1. gaseous Mg(iPr)2⁺, doublet, cation of: diisopropylmagnesium: ωB97X-D3(BJ) shortest distance from the central magnesium atom to a ligand carbon atom 2.122 Å, center-to-ligand d_max(Mg–C) 2.257 Å, bond angle ∠(C–Mg–C) 175 deg